Simulation summary

Formula  Space group  Method  Volume [Å³/atom]
LiZr3C2  P63/mmc, hexagonal  DFT (PBEsol)  16.8
Mo4C3  R-3m, rhombohedral  r2SCAN meta-GGA  11.4
MnAl6Sn2  P-62m, hexagonal  DFT-LDA  17.7
Re4FeAl5  P4/mmm, tetragonal  r2SCAN meta-GGA  13.6